When CdZnPBr [Cm] is calculated with DFT (PBE), the average Cd-site bond length (3 nearest neighbors) is 2.852 Å.